Calculated properties

compound, case, method, remark, "Mo 3d5/2 BE (vs. EF, one-point calibration to experiment) [eV]", binding energy offset of the molybdenum 3d5/2 photoemission peak from the substrate's own peak [eV]
(110) surface of molybdenum with a 2×1 superstructure of oxygen in threefold hollows at half-monolayer coverage, "surface Mo atom (bonded to 2 O and 10 Mo, and to C of the adsorbate; 1.1 Å below the adsorbate-free surface's top heavy atom) beside intact adsorbed RuCpEt(CO)2, surface coverage 0.89 nm⁻²", RPBE ΔSCF on r2SCAN+rVV10 geometries, "its lab check passed, but had no case like this", 228.25, 0.35